Calculated properties

We ran r²SCAN on O-deficient site (V_O) with added S close to the a-La$_{2}$O$_{3}$/a-SiO$_{2}$ interface (1.8 Å into the a-La$_{2}$O$_{3}$ from interface 1) (remark: one site in one model; a metastable level in HSE06; the glass itself may hold the carrier; the defect moves or rebonds away from this site; includes a wider rearrangement of the stack; its depth differs with its charge; the same calculation in HSE06 missed its lab check) and found that its +1/0 trap level above the valence band edge of amorphous La$_{2}$O$_{3}$ is 0.76 eV. When vacant O site near the boundary between non-crystalline La$_{2}$O$_{3}$ and non-crystalline HfO$_{2}$ (distance to interface 1 = 5.7 Å, in a-La$_{2}$O$_{3}$, La coordination number 4) is calculated with HSE (remark: one site in one model; a metastable level; the glass itself may hold the carrier; a lower electronic state wasn't relaxed; not converged with the cell's size; this method missed its lab check), the 0/-1 trap level above the valence band edge of amorphous La$_{2}$O$_{3}$ is 4.10 eV, the thermodynamic transition level (0/-1), energy below the conduction band minimum of amorphous La$_{2}$O$_{3}$ is 0.62 eV, the 0/-1 trap level above the valence band edge of amorphous HfO$_{2}$ is 4.81 eV and the thermodynamic transition level (0/-1), energy below the conduction band minimum of amorphous HfO$_{2}$ is 0.74 eV.